DFT results

MACE-MPA-0 (machine-learned potential) predicts that LaPb2Sn in P4/mmm, tetragonal has a bulk modulus of 52 GPa.

As measured, AlAs (F-43m) has a bulk modulus of 75.3 GPa. DFT-PBE gives zinc-blende AlAs in F-43m a bulk modulus of 67 GPa.

PBE+D3(BJ) gives AsBiF10 in P4/m, tetragonal a bulk modulus of 20 GPa.

DFT-PBEsol predicts that N2SSeTa2 in P4mm, tetragonal has a bulk modulus of 210 GPa.

DFT-PBE gives S3Se5Sn4 in Cm, monoclinic a bulk modulus of 33 GPa.

DFT-PBE predicts that AlGa4P5 in I-4, tetragonal has a bulk modulus of 78 GPa.

SevenNet-l3i5 (machine-learned potential) gives HfNbSi12Ta4 in I222, orthorhombic a bulk modulus of 181 GPa.

PET-OMat-S (machine-learned potential) gives AlGa2In2P5 in Cm, monoclinic a bulk modulus of 69 GPa.

SevenNet-0 (machine-learned potential) predicts that Nb2Cr2CN in P4mm has a bulk modulus of 258 GPa.

SevenNet-0 (machine-learned potential) predicts that Si2TiZr in Pmc2_1, orthorhombic has a bulk modulus of 144 GPa.

DFT-PBEsol predicts that NbO8Ti2W in Cm, monoclinic (remark: doubtful: the cell isn't fully relaxed) has a bulk modulus of 182 GPa.

PET-MAD-S 1.6 (machine-learned potential) predicts that Al8AsBi4P3 in R3m, rhombohedral has a bulk modulus of 56 GPa.

SevenNet-0 (machine-learned potential) gives Fe2Pd3Pt3 in P4mm, tetragonal a bulk modulus of 188 GPa.

SevenNet-0 (machine-learned potential) gives Co2GeNiSi2Ti3 in Pm, monoclinic a bulk modulus of 164 GPa.

GFN1-xTB (tight binding) predicts that Al2In3P5 in Imm2, orthorhombic has a bulk modulus of 69 GPa.

Stillinger-Weber (force field) gives Hg5S3Te6Zn4 in P1, triclinic a bulk modulus of 59 GPa.